Computed values

With PBEsol on HSE06 geometries, we obtain for the complex formed by Al-site Li and a N vacancy in 2H-AlN (charge +2, spin 1/2, about Cs symmetry, nucleus: N with 3 Al at 1.82 to 1.85 Å and 1 Li at 1.86 Å, 3.31 Å from the atom with the most spin, mean of 2 alike) a ¹⁴N Fermi contact hyperfine constant of 3.52 MHz, a ¹⁴N anisotropic hyperfine constant b (A∥ = a + 2b) of 4.68 MHz, an e²Qq/h (¹⁴N) of -0.57 MHz and a spin-up minus spin-down electron count in the atom's Voronoi cell of 0.097 electrons.